Formula; Symmetry; System; Functional; Remark; Result
LaPt2Ga; P6_3/mmc, #194; -; BEEF-vdW; -; V/N 21.3 Å3/atom
Ca2Nb2SnGe; Cmcm, #63; -1% axial strain in the [010] direction; hybrid DFT (HSE06); -; V/N 23.4 Å3/atom
Ba2PtAl; R3m, #160; -; r2SCAN+rVV10; -; "near-Fermi-level density of states (DOS, window half-width ≈ 0.2 eV) 1.029 states/eV per atom; average electron speed at the Fermi level 2.857 10⁵ m/s"
Mo2Ti2S3Te5; P3m1, #156; -; rVV10; -; computed bandgap 0.00 eV
Mo2TaNbAs6; Cm, #8; -; HISS; -; V/N 17.8 Å3/atom
Au8Ge; I4/mmm, #139; -; DFT (PBEsol); -; "G_Hill 14.34 GPa; Young's modulus (Voigt–Reuss–Hill average) 41.75 GPa; elastic modulus C11 167.4 GPa; elastic modulus C12 147.0 GPa; elastic modulus C13 153.9 GPa; elastic modulus C33 169.0 GPa"
Ag2CuPS4; Fmm2; -; hybrid DFT (HSE06); -; total-energy difference E − E(ordered I-4) 34.81 meV atom⁻¹
Cd3Zn2Se3Te2; Cm, #8; -2.25% axial strain in the [100] direction; PBE0; -; computed bandgap 1.98 eV
Ba8LaYS10; P4, #75; -; DFT (r2SCAN); -; near-Fermi-level density of states (DOS, window half-width ≈ 0.4 eV) 0.264 states/eV per atom
RbCrSe2; R-3m; spins parallel; DFT (LDA); -; V/N 23.2 Å3/atom
Au2SnSb2; R-3m, #166; (0001) plane strained biaxially by -1.5%; DFT (r2SCAN); -; V/N 24.0 Å3/atom
BiSb3P4S4; P1, #1; -; DFT (LDA); -; V/N 24.0 Å3/atom
Mo3Pt3Co2; Pmm2, #25; -; DFT (PBEsol); -; total magnetic moment per atom 0.36 μB per atom
Cu2InBSe4; Fmm2, #42; -; hybrid DFT (HSE06); doubtful: it includes the strain energy of another functional's geometry; total-energy difference E − E(ordered I-4) 4.741 meV atom⁻¹
Mg3PbZn2S6; P1, #1; -; PET-OMAD-S (machine-learned potential); -; "G_Hill 17.10 GPa; Young's modulus (Voigt–Reuss–Hill average) 44.54 GPa; polycrystalline Poisson's ratio ν (Hill average) 0.303; longitudinal wave speed c_L in a polycrystal 3.985 km s⁻¹; speed of sound (shear waves, polycrystal) 2.120 km s⁻¹; Debye temperature (elastic) 251.9 K"
HRhS2; Pmn21; -1.6% biaxial strain in the (010) plane; DFT (LDA); -; "E_strain 5.071 meV atom⁻¹; direction-averaged in-plane stress σ_ip (positive for tension) -3.296 GPa"